First-principles data

Compound; System; Method; Remark; Energy change on moving the solute from its most stable bulk Rh site to the most stable segregation site (negative if bound) [eV]
Ta at the Σ11 (113)[1-10] symmetric tilt grain boundary in fcc Rh; 1.19 solute atoms per nm²; r2SCAN meta-GGA; "this method missed its lab check; the solute's site lies off the boundary plane"; -0.02